Computed values

Task: estimate the RPBE result for willemite-II Si3N4 (I-43d) (remark: doubtful: it includes the strain energy of another functional's geometry).
Answer: energy relative to the P63/m phase 104.7 meV atom⁻¹

Q: What does GGA-PBE give for spinel Ge3N4 (remark: doubtful)?
A: The energy relative to the P63/m phase is 72.96 meV atom⁻¹.